compound  space group  theory  shear modulus (Hill average) [GPa]  Young's modulus (Hill average) [GPa]  elastic constant C11 [GPa]  elastic constant C12 [GPa]  elastic constant C13 [GPa]  elastic constant C33 [GPa]
Li2SrSiS4  I-42m  PET-MAD-S 1.6 (machine-learned potential)  26.76  67.43  91.52  26.69  32.49  60.58